ordered ZrTe0.5Se1.5, two-dimensional (2D) nanosheet; PBEsol (remark: doubtful: the cell and its end members may not have kept one structure); alloy formation energy referenced to the corresponding ZrTe2 and ZrSe2 sheets: 6.219 meV atom⁻¹
Zr2Te3Se, sheet; RPBE (remark: doubtful: it includes the strain energy of another functional's geometry); alloy formation energy referenced to the corresponding ZrTe2 and ZrSe2 sheets: 5.891 meV atom⁻¹